Computed values

[r2SCAN meta-GGA] orthorhombic AlNO₂Zn₂ in No. 36: mass density = 5.00 g/cm³, formation energy ΔE_cp relative to the most competing phases = 10 meV atom⁻¹, cohesion energy = 4.53 eV atom⁻¹
[r2SCAN meta-GGA] orthorhombic CaGe₂La in No. 38: mass density = 5.21 g/cm³, formation energy ΔE_cp relative to the most competing phases = 44 meV atom⁻¹, cohesion energy = 4.27 eV atom⁻¹, density of states at the Fermi level = 0.65 per eV per atom
[r2SCAN meta-GGA] cubic Bi₂La₂O₇ in No. 227: mass density = 7.70 g/cm³, formation energy ΔE_cp relative to the most competing phases = 59 meV atom⁻¹, cohesion energy = 5.23 eV atom⁻¹, density of states at the Fermi level = 0.49 per eV per atom
[r2SCAN+D4] delta-gallium selenide: mass density = 5.00 g/cm³, formation energy ΔE_cp relative to the most competing phases = -92 meV atom⁻¹; vs measured: GaSe (hexagonal, layered): density 5.03 g/cm³
[r2SCAN+rVV10] monoclinic Bi₃Se₆Te in No. 11: mass density = 6.72 g/cm³, formation energy ΔE_cp relative to the most competing phases = 69 meV atom⁻¹, cohesion energy = 2.90 eV atom⁻¹, density of states at the Fermi level = 0.05 per eV per atom
[r2SCAN meta-GGA] monoclinic Cl₉K₂Ta₃ in No. 12: mass density = 4.29 g/cm³, formation energy ΔE_cp relative to the most competing phases = -33 meV atom⁻¹, cohesion energy = 4.41 eV atom⁻¹
[r2SCAN+U] TiV3O9 in C2/m: mass density = 3.69 g/cm³, formation energy ΔE_cp relative to the most competing phases = 46 meV atom⁻¹
[r2SCAN meta-GGA] MgRhP in P-62m: mass density = 6.02 g/cm³, formation energy ΔE_cp relative to the most competing phases = 26 meV atom⁻¹, cohesion energy = 4.32 eV atom⁻¹, density of states at the Fermi level = 0.25 per eV per atom
[r2SCAN+U] triclinic Cu₁₁O₂₆V₆ in No. 2: mass density = 4.78 g/cm³, formation energy ΔE_cp relative to the most competing phases = 6 meV atom⁻¹; vs measured: density 4.776 g/cm³ (fingerite, from X-ray cell)
[r2SCAN meta-GGA] monoclinic Fe₇Ga₃ in No. 12: mass density = 8.06 g/cm³, formation energy ΔE_cp relative to the most competing phases = 18 meV atom⁻¹, cohesion energy = 4.22 eV atom⁻¹, density of states at the Fermi level = 0.42 per eV per atom
[r2SCAN meta-GGA] orthorhombic Al₂LuNi in No. 63: mass density = 7.13 g/cm³, formation energy ΔE_cp relative to the most competing phases = -42 meV atom⁻¹, cohesion energy = 4.72 eV atom⁻¹, density of states at the Fermi level = 0.37 per eV per atom
[r2SCAN meta-GGA] CaMg4Sn2 in P42/mnm: mass density = 3.51 g/cm³, formation energy ΔE_cp relative to the most competing phases = 54 meV atom⁻¹, cohesion energy = 2.54 eV atom⁻¹, density of states at the Fermi level = 0.36 per eV per atom
[r2SCAN+rVV10] tetragonal Ag₂CePd₅ in No. 139: mass density = 11.15 g/cm³, formation energy ΔE_cp relative to the most competing phases = -5 meV atom⁻¹, cohesion energy = 4.58 eV atom⁻¹, density of states at the Fermi level = 0.30 per eV per atom
[r2SCAN meta-GGA] orthorhombic Ca₃LiNi in No. 62: mass density = 2.14 g/cm³, formation energy ΔE_cp relative to the most competing phases = 70 meV atom⁻¹, cohesion energy = 2.48 eV atom⁻¹, density of states at the Fermi level = 0.55 per eV per atom
[r2SCAN meta-GGA] tetragonal Pd₄Rh in No. 87: mass density = 11.85 g/cm³, formation energy ΔE_cp relative to the most competing phases = 41 meV atom⁻¹, cohesion energy = 4.33 eV atom⁻¹, density of states at the Fermi level = 0.90 per eV per atom
[r2SCAN+rVV10] Ga4SnSb2Se in I-42m: mass density = 5.43 g/cm³, formation energy ΔE_cp relative to the most competing phases = 46 meV atom⁻¹, cohesion energy = 3.20 eV atom⁻¹